Calculated properties

At the ωB97M-V/SMD//B3LYP-D4 level, the second transition state in the aqueous cleavage of the Ge-Sn bond of Ge(OH)3-SnH3 (a cluster model of GeSn) by OH⁻ (3 further explicit waters, etchant at 1 mol/L, associative path; at this point: Ge-Sn breaks) shows a Ge-Sn Wiberg bond order (bond to the leaving group) of 0.31, an intrinsic atomic orbital charge on the central Ge of 1.64 e and an intrinsic atomic orbital charge on the leaving Sn of -0.10 e.

At the ωB97M-V/SMD//B3LYP-D4 level, the second transition state in the aqueous oxidation of the Ge-Sn bond of GeF3-SnH3 (a cluster model of GeSn) by peracetic acid (3 further explicit waters, etchant at 1 mol/L, multistep oxidation; at this point: Sn-O forms, Ge-Sn breaks and H transfer) shows a Ge-Sn Wiberg bond order (bond to the leaving group) of 0.14, an intrinsic atomic orbital charge on the central Ge of 1.03 e and an intrinsic atomic orbital charge on the leaving Sn of 1.02 e.

According to ωB97M-V/SMD//B3LYP-D4, GeF₃-SnH₃ in an aqueous medium (before any attack on the bond shown by the dash) has a Ge-Sn Wiberg bond order (bond to the leaving group) of 0.81, an intrinsic atomic orbital charge on the central Ge of 1.38 e, an intrinsic atomic orbital charge on the leaving Sn of 0.71 e, a HOMO energy of -10.815 eV and a LUMO energy (may be a diffuse state) of 0.402 eV.

At the ωB97M-V/SMD//B3LYP-D4 level, the second transition state in the aqueous oxidation of the Ge-Sn bond of Ge(OH)3-SnH3 (a cluster model of GeSn) by peracetic acid (3 further explicit waters, etchant at 1 mol/L, multistep oxidation; at this point: Ge-O forms, O-O breaks and H transfer) shows a Ge-Sn Wiberg bond order (bond to the leaving group) of 0.17, an intrinsic atomic orbital charge on the central Ge of 0.97 e, an intrinsic atomic orbital charge on the leaving Sn of 0.99 e and a Ge-O Wiberg bond order (forming bond) of 0.26.